{"formula": "monoclinic β-Ga2O3 (C2/m) with 1.67% of the O atoms replaced by F (9.5×10²⁰ cm⁻³)", "case": "neutral dopant in a periodic supercell, site coordinated by 3 Ga (1 tetrahedral), undoped r2SCAN lattice parameters, C_s site symmetry, without SOC", "xc": "LAK on r2SCAN geometries", "remark": "not checked against measurements; another form is close in energy, and other methods may prefer it", "free-electron count per dopant": 1}
{"formula": "SnO2 (P42/mnm) doped on the Sn site at an atomic ratio As/(As+Sn) of 6.25% (1.7×10²¹ cm⁻³)", "case": "neutral dopants in a periodic supercell, undoped r2SCAN lattice parameters, without SOC", "xc": "LAK on r2SCAN geometries", "remark": "not checked against measurements", "free-electron count per dopant": 1}
{"formula": "hexagonal ZnO (P63mc) with Ti substituting for 6.25% of the Zn atoms (2.6×10²¹ cm⁻³)", "case": "neutral dopants in a periodic supercell, undoped r2SCAN lattice parameters, without SOC", "xc": "LAK on r2SCAN geometries", "remark": "not checked against measurements; one dopant per cell can't show mixed charge states; dopant states pin the Fermi level, so the carrier count is an estimate", "free-electron count per dopant": 0.87}
{"formula": "monoclinic β-Ga2O3 (C2/m) with 1.67% of the Ga atoms replaced by W (6.3×10²⁰ cm⁻³)", "case": "ordered neutral dopants, site CN = 6 (O neighbors), undoped-host lattice (r2SCAN), site sym. m, w/o SOC", "xc": "LAK on r2SCAN geometries", "remark": "not checked against measurements; one dopant per cell can't show mixed charge states; dopant states pin the Fermi level, so the carrier count is an estimate", "free-electron count per dopant": 0.12}